DFT results

When a C atom (in C2H5; bonded to 3 H and C) of reacted AlEt3 (split into C4H10Al (on O) and C2H5 (on Mo)) on Mo(110)-(2×1) with 0.5 ML of O in threefold hollow sites (coverage 0.89 per nm²) is calculated with PBEsol ΔSCF on r2SCAN+rVV10 geometries (remark: not checked against measurements; other products may be lower), the core-level C 1s binding-energy shift (relative to C bonded to 3 H and C in gaseous AlEt3, after adding the adsorbate-free surface's work function) is -1.04 eV.
We ran r2SCAN ΔSCF on r2SCAN+rVV10 geometries on a surface Ru atom (bonded to O and 9 Ru, and to Cl of the adsorbate; 1.1 Å below the adsorbate-free surface's top heavy atom) beside reacted SiMe2Cl2 (split into C2H6ClSi (on O and Ru) and Cl (on Ru)) on Ru(0001) slab with an ordered (2×2) overlayer of O adatoms in threefold hcp positions (¼ monolayer) (coverage 0.99 per nm²) (remark: its lab check passed, but had no case like this; other products may be lower) and found that its Ru 3d5/2 binding energy (referenced to the Fermi level, calibrated to one measured line) is 280.09 eV, its Ru 3d5/2 relative binding energy (substrate line set to zero) is 0.10 eV, its initial-state contribution to the Ru 3d5/2 core-level shift relative to the substrate peak is 0.18 eV and its final-state relaxation term in BE(Ru 3d5/2) − BE(substrate Ru 3d5/2) is -0.08 eV.
When gaseous MoMe(CO)2 (name: dicarbonyl(methyl)molybdenum) is calculated with ωB97X-D3(BJ), the Hirshfeld charge on Mo is 0.52 e, the q_Hirshfeld(CH₃) is -0.18 e, the Hirshfeld charge on each CO ligand is -0.17 e, the Hirshfeld spin density on Mo is 0.78, the Hirshfeld spin population of the methyl group is 0.04 and the Hirshfeld spin population on each CO ligand is 0.09.
We ran r2SCAN-D4//ωB97X-D3(BJ) on the vapor-phase elimination of atomic H from SbH2Cl to give SbHCl (remark: not checked against measurements) and found that its bond cleavage energy at 0 K is 2.62 eV.
We ran r2SCAN+rVV10 on octafluorocyclobutane adsorbed on hydroxylated monoclinic ZrO2(-111), with 4.5 bridging OH per nm² (coverage 0.75 per nm², intact) and found that its adsorption-induced deformation energy of the surface is 0.01 eV, its molecular deformation energy on adsorption is 0.01 eV, its adsorbate-surface interaction energy E_int at the adsorbed geometry is -0.65 eV and its nonlocal dispersion component of E_ads is -0.38 eV.
When the reaction As (adatom) + P (top layer) → As (top layer) + P (adatom) (an adatom's exchange into the top layer) on GaP(110) clean surface (1.25 nm² cell) is calculated with RPBE//r2SCAN+rVV10 (remark: not checked against measurements), the energy of reaction is 0.46 eV.
When an adlayer of ScCp on Al/Sc-terminated Al3Sc(111) (2.03 nm² cell) is calculated with RPBE//rev-vdW-DF2 (remark: not checked against measurements), the mean energy of formation per adsorbate from Sc(s), CH4(g) and H2(g) at 3.4 per nm² is 4.96 eV, the mean energy of formation per adsorbate from Sc(s), CH4(g) and H2(g) at 3.9 per nm² is 5.23 eV and the mean energy of formation per adsorbate from Sc(s), CH4(g) and H2(g) at 4.4 per nm² is 5.45 eV.
We ran PBEsol on HSE06 geometries on tungsten at an interstitial site (W_i) in 4H-silicon carbide (4H polytype, charge +1, spin 1/2, about C3v symmetry, nucleus: Si with 4 C at 1.88 to 1.89 Å, 3.67 Å from the atom with the most spin, mean of 3 alike) (remark: the isotropic part lacks core polarization) and found that its ²⁹Si Fermi contact term is -14.6 MHz and its ²⁹Si anisotropic HFCC A_aniso (A∥ = A_iso + 2A_aniso) is -1.21 MHz.
When Sb on B's site in zinc-blende BP in F-43m is calculated with DD-RSH-CAM (remark: a further charge may be stable), the max. stable charge state q is 2 e and the lowest stable charge state is 0.00 e.
We ran PBEsol on r2SCAN+rVV10 geometries on In/Sb co-substituted anatase TiO2 with 4 In and 4 Sb on the Ti sublattice per 8 f.u. (lowest arrangement found, stress-free, space group I-4m2, the ideal anatase cell's axes a ≤ b) (remark: not checked against measurements) and found that its average Born effective charge of O along the a axis is -2.11 e, its average Born dynamical charge of O along b is -2.11 e and its mean cc component of the Born effective charge tensor of O is -2.01 e.
We ran optB86b-vdW on a three-layer MoS2/WS2/MoS2 vdW heterostack with stacking order AbA-BcB-AbA (sites lettered from the bottom, anions in capitals, strained to a common lattice) (remark: not checked against measurements) and found that its energy of the valence band top measured from the vacuum level above is -5.437 eV and its conduction band edge E_c relative to the vacuum level on the upper side is -4.365 eV.
We ran RPBE ΔSCF on r2SCAN+rVV10 geometries on a surface Co atom (bonded to 9 Co, and to O of the adsorbate; 0.1 Å above the adsorbate-free surface's top heavy atom; one of 6 alike) beside reacted O2 (split into 2 × O (on Co)) on bare Co(0001) (coverage 1.19 per nm²) (remark: its calibration, in a metal, may not carry over; other products may be lower; about the mean of a spin-split line) and found that its Co 2p3/2 binding energy (referenced to the Fermi level, calibrated to one measured line) is 778.33 eV.